Simulation summary

We ran DD-r2SCANH+SOC on GaAlNSb (space group Cc) and found that its calculated widest gap near the Fermi level is 1.147 eV and its calculated gap between filled and empty levels is 1.147 eV.

When rhombohedral BiAlO3 (space group R3c, rhombohedral) is calculated with DD-RSH-CAM, the calculated widest gap near the Fermi level is 4.533 eV and the calculated gap between filled and empty levels is 4.533 eV.

When Se_Te (next to 3 Cd and 1 Hg) in MgCd2Hg4Te7 (space group Cm, monoclinic) (site fraction 1/21) is calculated with B3LYP, the calculated widest gap near the Fermi level is 1.035 eV and the calculated gap between filled and empty levels is 1.035 eV.

We ran HSE06 on Si substituting for As (next to 1 Al and 3 Ga) in Ga3Al3P2As4 (space group Pmm2) (25% Si) and found that its calculated widest gap near the Fermi level is 0.482 eV and its calculated gap between filled and empty levels is 0.000 eV.

When Si substituting for P (site 2 of 4) in InGa3P3As (space group Cm) (1 in 12) is calculated with r²SCAN, the calculated widest gap near the Fermi level is 1.272 eV and the calculated gap between filled and empty levels is 0.000 eV.

We ran B1WC on neutral Va_Te (6-fold site) in Bi2Sb2Se3Te3 (space group C2/m, monoclinic) (30-atom simulation cell) (remark: doubtful) and found that its calculated widest gap near the Fermi level is 0.420 eV and its calculated gap between filled and empty levels is 0.420 eV.

We ran RS-DDH on neutral Va_O (site 3 of 3) in Mg3Zn4O7 (space group R3, rhombohedral) (28-atom simulation cell) and found that its calculated widest gap near the Fermi level is 3.945 eV and its calculated gap between filled and empty levels is 3.945 eV.

When Zn substituting for Al (site 2 of 2) in Ga3Al2P2As3 (space group Cm) (1 in 6) is calculated with HSE06, the calculated widest gap near the Fermi level is 1.929 eV and the calculated gap between filled and empty levels is 0.000 eV.